First-principles data

| Crystal | Space group | Theory | Hyperbolic window width [eV] | Average interband dielectric loss factor ε″ over the 800–2500 nm band |
|---|---|---|---|---|
| MgNi2In | #123 | DFT (r2SCAN) | 0.00 | 15 |
| NbNi9As2 | #123 | DFT (r2SCAN) | 0.00 | 48 |